Q: What does EAM (force field) give for ordered W₀.₅Mo₀.₅ in No. 141?
A: The energy difference ΔE with respect to the Cmmm ordered configuration is 0.018 meV atom⁻¹.